DFT (PBEsol) predicts that Hf3ZrSn2 [P-4m2] (-1.5% biaxial strain in the (001) plane) has an average DOS within approximately ±0.2 eV of the Fermi level of 0.642 states/eV per atom, an E(ε) − E(0) of 5.033 meV/atom and a mean in-plane normal stress in the tension-positive convention of -2.355 GPa.